First-principles data

Al(111) slab, initially bare, with I surface coverage of 7.3 atoms per square nanometre, removal of one surface atom as AlI2(g), 0.83 nm² cell by r²SCAN+rVV10 (remark: not checked against measurements; a rebuilt layer, which a real surface needn't reach; an upper bound) → removal energy (at the easiest site found, with any ligands taken from the surface) 2.23 eV
bare RuAl(110) following chlorine adsorption, 16.0 × 10¹⁴ cm⁻² Cl added, removal of one surface atom as RuCl4(g), 1.00 nm² cell by r²SCAN+rVV10 (remark: not checked against measurements; a rebuilt layer, which a real surface needn't reach; an upper bound; its electronic state is in doubt; r2SCAN+rVV10's magnetism here may be an artefact) → removal energy (at the easiest site found, with any ligands taken from the surface) 5.03 eV
Ru(0001) slab, initially bare, with Cl surface coverage of 15.9 atoms per square nanometre, removal of one surface atom as RuCl3(g), 0.76 nm² cell by RPBE//r²SCAN+rVV10 (remark: not checked against measurements; a rebuilt layer, which a real surface needn't reach; an upper bound) → removal energy (at the easiest site found, with any ligands taken from the surface) 0.05 eV
monolayer MoS2 with 5.7 H per nm² adsorbed, removal of one surface atom as SH(g), 1.40 nm² cell by HSE06//r²SCAN+rVV10 (remark: not checked against measurements; an upper bound; this coverage is unstable against its neighbours, or a lower structure was missed) → removal energy (at the easiest site found, with any ligands taken from the surface) 0.12 eV
initially bare anatase TiO2(101) surface at an adsorbed HBr coverage of 1.7 nm⁻², removal of one surface atom as H2O(g), 1.16 nm² cell by RPBE//r²SCAN+rVV10 (remark: not checked against measurements; an upper bound) → removal energy (at the easiest site found, with any ligands taken from the surface) 1.21 eV
silicon (100) surface, initially bare with p(2×2) buckled dimers, with 5.1 × 10¹⁴ F atoms/cm² adsorbed, removal of one surface atom as SiF(g), 1.18 nm² cell by HSE06//r²SCAN+rVV10 (remark: not checked against measurements; an upper bound) → removal energy (at the easiest site found, with any ligands taken from the surface) 5.91 eV
beta-Si3N4(0001) initially bearing 6.0 × 10¹⁴ F/cm² and 6.0 × 10¹⁴ NH/cm², with one N replaced by 3 F at each of 2.0 × 10¹⁴ sites/cm², removal of one surface atom as SiF4(g), 1.50 nm² cell by HSE06//r²SCAN+rVV10 (remark: not checked against measurements; a rebuilt layer, which a real surface needn't reach; an upper bound) → removal energy (at the easiest site found, with any ligands taken from the surface) 3.39 eV
initially bare Si0.5Ge0.5(100), with buckled dimers (p(2×2)), after adsorbing 4.9 HCl per nm², removal of one surface atom as GeCl4(g), 1.23 nm² cell by r²SCAN+rVV10 (remark: not checked against measurements; a rebuilt layer, which a real surface needn't reach; an upper bound; one random arrangement of the alloy) → removal energy (at the easiest site found, with any ligands taken from the surface) 4.64 eV
4H-SiC(0001), with one H on each top Si atom, after adsorbing 12.2 O per nm², removal of one surface atom as Si(g), 0.98 nm² cell by RPBE//r²SCAN+rVV10 (remark: not checked against measurements; a rebuilt layer, which a real surface needn't reach; an upper bound; on the hexagonally stacked one of this polytype's two terraces) → removal energy (at the easiest site found, with any ligands taken from the surface) 11.79 eV
fluorinated (110) face of rutile-phase SnO2 carrying 4.7 terminal and 4.7 bridging fluorine atoms per square nanometer, after exchange of 1.6 oxygen atoms per square nanometer for 2 F apiece, removal of one surface atom as SnF4(g), 1.29 nm² cell by r²SCAN+rVV10 (remark: not checked against measurements; a rebuilt layer, which a real surface needn't reach; an upper bound; sensitive to the slab's thickness) → removal energy (at the easiest site found, with any ligands taken from the surface) 3.55 eV
α-Al2O3(0001) (initially bare) after replacement of 7.3 O/nm² with 2 F per O, removal of one surface atom as AlF3(g), 1.37 nm² cell by rev-vdW-DF2//r²SCAN+rVV10 (remark: not checked against measurements; a rebuilt layer, which a real surface needn't reach; an upper bound) → removal energy (at the easiest site found, with any ligands taken from the surface) 3.13 eV
initially bare bixbyite In2O3(111) surface at an adsorbed HBr coverage of 5.1 nm⁻², removal of one surface atom as InBr3(g), 1.78 nm² cell by rev-vdW-DF2//r²SCAN+rVV10 (remark: not checked against measurements; a rebuilt layer, which a real surface needn't reach; an upper bound) → removal energy (at the easiest site found, with any ligands taken from the surface) 2.20 eV
initially bare Cu(111), after adsorbing 9.1 Cl per nm², removal of one surface atom as CuCl2(g), 0.66 nm² cell by r²SCAN+rVV10 (remark: not checked against measurements; an upper bound) → removal energy (at the easiest site found, with any ligands taken from the surface) 2.30 eV
(2×1) O/Mo(110) surface (1/2 ML O in 3-fold hollows) with an additional 14.3 adsorbed Cl per nm², removal of one surface atom as MoOCl4(g), 1.12 nm² cell by RPBE//r²SCAN+rVV10 (remark: not checked against measurements; a rebuilt layer, which a real surface needn't reach; an upper bound) → removal energy (at the easiest site found, with any ligands taken from the surface) 0.85 eV
amorphous HfO2 with 10.0 HBr nm⁻² adsorbed on the clean surface, removal of one surface atom as H2O(g), 1.20 nm² cell by HSE06//r²SCAN+rVV10 (remark: not checked against measurements; a rebuilt layer, which a real surface needn't reach; an upper bound; one patch of a glass that a learned potential made) → removal energy (at the easiest site found, with any ligands taken from the surface) 1.07 eV
Ir(111) slab, initially bare, with F surface coverage of 15.7 atoms per square nanometre, removal of one surface atom as IrF(g), 0.76 nm² cell by RPBE//r²SCAN+rVV10 (remark: not checked against measurements; an upper bound) → removal energy (at the easiest site found, with any ligands taken from the surface) 5.51 eV
clean (110) surface of InP following HCl adsorption to a coverage of 8.2 molecules/nm², removal of one surface atom as PCl3(g), 1.47 nm² cell by HSE06//r²SCAN+rVV10 (remark: not checked against measurements; a rebuilt layer, which a real surface needn't reach; an upper bound) → removal energy (at the easiest site found, with any ligands taken from the surface) 3.45 eV
AlN(10-10), with one OH on each top Al and one H on each top N, after adsorbing 2.2 HF per nm², removal of one surface atom as NH3(g), 0.93 nm² cell by RPBE//r²SCAN+rVV10 (remark: not checked against measurements; a rebuilt layer, which a real surface needn't reach; an upper bound; the starting surface has a lower form) → removal energy (at the easiest site found, with any ligands taken from the surface) -0.44 eV
germanium (100) surface, initially bare with p(2×2) buckled dimers, with 6.3 × 10¹⁴ O atoms/cm² adsorbed, removal of one surface atom as GeO(g), 1.28 nm² cell by HSE06//r²SCAN+rVV10 (remark: not checked against measurements; a rebuilt layer, which a real surface needn't reach; an upper bound) → removal energy (at the easiest site found, with any ligands taken from the surface) 2.78 eV
initially bare CoSi2(111), ending in a Si-Co-Si trilayer, after adsorbing 16.4 H per nm², removal of one surface atom as CoH(g), 1.10 nm² cell by RPBE//r²SCAN+rVV10 (remark: not checked against measurements; an upper bound) → removal energy (at the easiest site found, with any ligands taken from the surface) 4.72 eV
hydroxylated low-quartz SiO2(0001) with 9.7 × 10^14 cm⁻² geminal silanols, after adsorbing 5.6 × 10^14 cm⁻² HF, removal of one surface atom as SiF4(g), 1.44 nm² cell by r²SCAN+rVV10 (remark: not checked against measurements; an upper bound) → removal energy (at the easiest site found, with any ligands taken from the surface) 3.51 eV
bare TiN(100) following oxygen adsorption, 8.4 × 10¹⁴ cm⁻² O added, removal of one surface atom as Ti(g), 0.71 nm² cell by r²SCAN+rVV10 (remark: not checked against measurements; a rebuilt layer, which a real surface needn't reach; an upper bound; the slab may be too thin) → removal energy (at the easiest site found, with any ligands taken from the surface) 10.41 eV
GaN(0001) with every outermost Ga singly capped (OH:H2O = 3:1), after adsorptive uptake of 1.9 HF nm⁻², removal of one surface atom as NH3(g), 1.05 nm² cell by RPBE//r²SCAN+rVV10 (remark: not checked against measurements; an upper bound; the polar slab has an unscreened field; the starting surface has a lower form) → removal energy (at the easiest site found, with any ligands taken from the surface) 1.51 eV
initially bare cubic TaN(100), after adsorbing 1.3 Cl per nm², removal of one surface atom as TaCl(g), 0.77 nm² cell by rev-vdW-DF2//r²SCAN+rVV10 (remark: not checked against measurements; an upper bound; the starting surface has a lower form) → removal energy (at the easiest site found, with any ligands taken from the surface) 8.87 eV